SCAN run on KLiMgO2 (space group C2/m), Va_Mg^0, 30-atom supercell finished: net spin magnetisation per cell = 2 μB, max. atomic spin moment ms = 0.585 μB